## reduced-density amorphous InGaZnO4 (ρ = 5.24 g cm⁻³), In atom (neighbours O at 2.16, 2.18, 2.19 and 2.33 Å; H at 1.73 Å; nearest metal In at 3.16 Å; 1.73 Å from the defect) at interstitial H (charge -1; as H on metal; nearest metals In at 1.7 Å, Ga at 3.1 Å, Ga at 3.5 Å, Zn at 3.7 Å and Ga at 3.7 Å)
LAK ΔSCF on r2SCAN geometries results
remark: not checked against measurements; a learned potential made the glass; usually not the lowest form at this charge; without the cell's charged background, about 0.2 eV higher per unit of positive charge
In 3d XPS binding energy shift vs. the mean over In atoms in the defect-free film: 0.41 eV